First-principles data

| Compound | System | Method | Remark | Result |
|---|---|---|---|---|
| dissociation of SiOC(CF3)(CHC(CF3)(O))* into hfac* and Si* on Ru(0001) | hfac: hexafluoroacetylacetonate | optB88-vdW//rev-vdW-DF2 | not checked against measurements | reaction energy with each species adsorbed separately 0.00 eV |
| glassy SiO_x at x = 1.5 (Si44O66 structural model) | reaction Si-Si + H2O → Si-OH + H-Si of one molecule with one Si-Si bond, at one 2.41 Å bond picked for a low transition state, with the attacked Si bonded to 2 O and 2 Si, and the leaving Si to 4 Si at angles of 97°, 118° and 121° to the bond | PBE0-D3(BJ) on r²SCAN+rVV10 geometries | the same calculation in r2SCAN+rVV10 missed its lab check on reaction energies; the glass is a bond-switching model | energy of reaction from the separated gas molecule and glass, negative when energetically favored -0.21 eV |